DFT results

monoclinic HfO2 (P21/c), P on O's site, on the O site with 4 Hf neighbours at a mean 2.20 Å, net spin 0 μB at charge +5 and 1 μB at charge +4, in a metastable form at charge +5
functional: DD-r2SCAN
remark: it has rearranged away from the named sites; one charge is never the lowest (negative U); an unsure charge correction
(5+/4+) transition level above the valence band: 2.57 eV
(5+/4+) transition level below the conduction band: 4.01 eV

4H-SiC, defect pair of a phosphorus-for-silicon substitution and a fluorine-for-carbon substitution, global-minimum configuration found for each charge state
functional: DD-r2SCAN
remark: not checked against measurements
(2+/+) double donor level above the valence band: 2.09 eV
dε(+2/+1)/dP, referenced to the VBM: 11 meV/GPa
pressure dependence of the (+2/+1) level depth below E$_{C}$, d(E$_{C}$ − E$_{T}$)/dP: -8 meV/GPa

ZrO$_{2}$ (P4$_{2}$/nmc), silver-for-zirconium substitution
functional: r2SCAN with HSE06 band edges
remark: less sure for a partly filled d or f shell; the host's gap may be too narrow
(-/2-) double acceptor level above the valence band: 2.00 eV
(-/2-) double acceptor level below the conduction band: 3.71 eV
(2-/3-) triple acceptor level above the valence band: 2.64 eV
(2-/3-) triple acceptor level below the conduction band: 3.07 eV

β-Si3N4 (P63/m), Au on Si's site
functional: r2SCAN with HSE06 band edges
remark: spin-orbit coupling matters here, and is left out; less sure for a partly filled d or f shell; an unsure finite-size correction; the host's gap may be too narrow
(2-/3-) triple acceptor level above the valence band: 3.44 eV
(2-/3-) triple acceptor level below the conduction band: 2.33 eV